DFT results

BaSr5Mg6 (#65); r2SCAN; DOS(E_F) 0.87 per eV per atom
Sr3Pd2Al (#14); r2SCAN; DOS(E_F) 0.61 per eV per atom
Pd3Te2 (#155); r2SCAN; DOS(E_F) 0.34 per eV per atom
YPt4In (F-43m); r2SCAN; DOS(E_F) 0.59 per eV per atom
Sr2Rh3PtGe4 (#115); r2SCAN; DOS(E_F) 0.69 per eV per atom
MgPd9Zn2 (P4/mmm); r2SCAN; DOS(E_F) 0.95 per eV per atom
NbV2Pd6 (#12); r2SCAN; DOS(E_F) 0.40 per eV per atom
ZrTi2B6 (#191); r2SCAN; DOS(E_F) 0.11 per eV per atom
V8C7 (#212); r2SCAN; DOS(E_F) 0.51 per eV per atom
ScHf3Ge4 (#6); r2SCAN; DOS(E_F) 0.43 per eV per atom
Hf3NiRhAuAl3 (#174); r2SCAN; DOS(E_F) 0.22 per eV per atom
Ba5Pd2AlO11 (#62); r2SCAN; DOS(E_F) 0.37 per eV per atom
Sc5MgP6 (#12); r2SCAN; DOS(E_F) 0.21 per eV per atom
Rb3Ce2CdS6 (C2/m); r²SCAN+rVV10; DOS(E_F) 0.89 per eV per atom
Nb4MnRu5 (C2/m); r2SCAN; DOS(E_F) 0.69 per eV per atom
Y2Ni4GaSi3 (#115); r2SCAN; DOS(E_F) 0.54 per eV per atom